DFT results

the aqueous equilibrium [SbF2(OH)(H2O)2] + HF ⇌ [SbF3(H2O)2] + H2O by ωB97M-V/SMD//B3LYP-D4 with 12 explicit outer waters (remark: not checked against measurements, and ωB97M-V/SMD's mean absolute error on binding constants is 1.8 log units; a structure keeps a stray imaginary mode) => log_10 K (25 °C) 3.7, standard reaction Gibbs energy at 25 °C -21.0 kJ/mol
wurtzite AlN co-doped with 12.5% Mg and 12.5% Hf on the cation sublattice, with the dopants filling adjacent basal planes one after another, σ = 0, Al36Mg6Hf6N48 supercell by r2SCAN+rVV10 => mean Mg charge state from Bader partitioning, positive for electron loss 1.69 e, mean Al charge state from Bader partitioning, positive for electron loss 2.49 e, mean Hf charge state from Bader partitioning, positive for electron loss 2.25 e, mean N charge state from Bader partitioning, positive for electron loss -2.36 e
the aqueous cleavage of the In-O bond of In(OH)F(H2O)-OIn(OH)2(H2O) (a cluster model of In2O3) by OH⁻, 3 further explicit waters, etchant at 1 mol/L, hydrolysis by B3LYP-D4/C-PCM (remark: this method missed its lab check; the metal has fewer neighbors than in many solids, so may react far more easily than its film; the metal may hold too few waters; ωB97M-V's barriers on metals are below measured ones; forms with a further bridge, which can be much lower, were left out) => free-energy increase ΔG at 25 °C between the two states identified by ωB97M-V as setting the barrier 37.1 kJ/mol
gas-phase reaction CoCl2(NCMe) → CoCl2 + MeCN, NCMe: acetonitrile by a collision-limit estimate on ωB97M(2)//PBE0-D3(BJ) (remark: not checked against measurements) => upper-limit estimate of log10(k∞ / s⁻¹) at T = 200 °C 6.7, upper-limit estimate of log10(k∞ / s⁻¹) at T = 300 °C 8.2, upper-limit estimate of log10(k∞ / s⁻¹) at T = 400 °C 9.3
fluorinated monoclinic HfO2(-111), with 18.3 F per nm², surface Hf atom (bonded to 4 F and 4 O; 2.2 Å below the adsorbate-free surface's top heavy atom) beside intact adsorbed acetic acid, coverage 0.76 per nm² by HSE06 ΔSCF on r2SCAN+rVV10 geometries (remark: its lab check passed, but had no case like this; the surface is metastable, as it has a lower form; its calibration, in a metal, may not carry over; a bond of the surface opens; less sure for a transition metal in a compound) => Hf 4f7/2 binding energy (referenced to the vacuum level of the adsorbate-free surface, calibrated to one measured line) 24.84 eV
gas-phase ion-pair formation e⁻ + Mo(iPrCp)2H → Mo(iPrCp)H⁺ + iPrCp⁻ + e⁻ by B2GP-PLYP-D3(BJ)//ωB97X-D3(BJ) (remark: not checked against measurements; a ground state's spin is unsure) => thermochemical threshold at 0 K 9.64 eV
the gas-phase dissociative electron attachment e⁻ + CH2SiMe3 → CH3Si(CH2)CH3⁻ + CH3, parent molecule: trimethylsilylmethyl radical by CCSD(T)//ωB97X-D3(BJ) (remark: not checked against measurements) => thermochemical threshold at 0 K 2.39 eV
monoclinic P21/c phase of ZrO2 with 12.5% of its cations replaced by cerium atoms grouped on neighbouring sites, σ = 0, Zr28Ce4O64 supercell by r2SCAN+rVV10 => minimum pseudocubic lattice parameter 5.181 Å, middle pseudocubic lattice parameter 5.275 Å, longest pseudocubic lattice parameter 5.328 Å
β-gallium(III) oxide, Hg_Ga defect, ground-state structure at each charge state q by DD-r2SCAN (remark: not checked against measurements) => acceptor ionization energy (0/-) 2.27 eV, pressure derivative of the (0/-1) level position above the valence-band maximum 16 meV/GPa, pressure coefficient of the (0/-1) transition level relative to the conduction band, as depth below the CBM 29 meV/GPa
gas-phase reaction Nb((CH3)3CN)(N(CH3)2)3 → Nb(CH3C(CH3)N)(N(CH3)2)3 + CH3 by a collision-limit estimate on PBE0-D3(BJ) with Lindemann falloff (remark: not checked against measurements) => common logarithm of an upper bound to k in s⁻¹ at 300 °C, N2 bath gas at 100 Pa -4.6
ZnMe2 adsorbed on a free monolayer of MoS2, non-dissociative adsorption, θ = 0.72 nm⁻² by r2SCAN+rVV10 => closest nonbonded contact between adsorbate Zn and surface S 3.25 Å
zinc-blende BP [F-43m], Cu on B's site by HSE06 (remark: this method missed its lab check on levels) => emission bandwidth at 300 K for electron capture by a center of charge 0 0.25 eV
iridium (Ir) [Fm-3m], C_i diffusion by PBEsol on rescaled r2SCAN geometries (remark: the same calculation in r2SCAN missed its lab check on diffusivities) => classical energy barrier to three-dimensional migration (no ZPE) 1.69 eV, 3D diffusion barrier with r2SCAN zero-point correction 1.68 eV
hydrogen-passivated Si(100)-2×1 surface with one hydrogen atom on each dimer atom, etch step (*Si)2(*SiH)Si(OCH3) + H2O(g) → (*Si)2Si(OCH3)(OH) + *SiH2 (H2O breaking the Si-Si dimer bond), lateral cell size: 1.18 nm² by RPBE//r2SCAN+rVV10 (remark: not checked against measurements) => reactant adsorption energy (negative if bound) 0.00 eV, energy change on forming the product from the separated reactants -0.34 eV
titanium aluminum carbide 312 (Ti3AlC2) [P63/mmc] by PBEsol + Boltzmann transport (remark: the same calculation in r2SCAN missed its lab check) => phonon-limited electron mean free path at 295 K along the a axis, calculated as ρλ divided by the phonon-limited resistivity 12.4 nm, EMFP at 295 K, ∥ c (ρλ product / phonon-limited resistivity) 10.1 nm, current-weighted average electronic mean free path in the a direction at 295 K 13.3 nm, current-weighted average electronic mean free path in the c direction at 295 K 10.8 nm
an interstitial O2 molecule in amorphous In-Ga-Zn oxide (In:Ga:Zn = 1:1:2), at a site beside a void where it rests at charge 0 as a triplet O2 molecule, with O bonded to no metal, and O bonded to no metal, Fermi level at the conduction band minimum, against O2 gas by HSE06 (remark: a learned potential made the glass; not checked against measurements, and a related check on crystals missed; without dispersion; one site in one model) => defect formation energy E^f[X^q] for q = 0 0.74 eV